When FeTaB₃ [No. 63] is calculated with r2SCAN meta-GGA, the states at Fermi level with spin-orbit coupling is 0.29 per eV per atom and the cohesive energy with spin-orbit coupling is 6.66 eV/atom.

When Ta3V8In [P3m1] is calculated with r2SCAN meta-GGA, the states at Fermi level with spin-orbit coupling is 0.96 per eV per atom.

When Ir₂Y₃ [No. 164] is calculated with r2SCAN meta-GGA, the states at Fermi level with spin-orbit coupling is 0.48 per eV per atom and the cohesive energy with spin-orbit coupling is 5.81 eV/atom.

We ran r2SCAN meta-GGA on IrCaTl₂O₆ [No. 14] and found that its states at Fermi level with spin-orbit coupling is 0.20 per eV per atom.

We ran r2SCAN meta-GGA on Pt3ZnB [R-3m] and found that its states at Fermi level with spin-orbit coupling is 0.17 per eV per atom and its cohesive energy with spin-orbit coupling is 5.02 eV/atom.

We ran r2SCAN meta-GGA on PtPd₃ [No. 25] and found that its states at Fermi level with spin-orbit coupling is 1.59 per eV per atom.

When quadruple perovskite Mn₄Cu₃YbO₁₂ is calculated with r2SCAN+U, the states at Fermi level with spin-orbit coupling is 0.31 per eV per atom.

We ran r2SCAN+rVV10 on TiMo2Te6 [C2/m] and found that its states at Fermi level with spin-orbit coupling is 0.36 per eV per atom.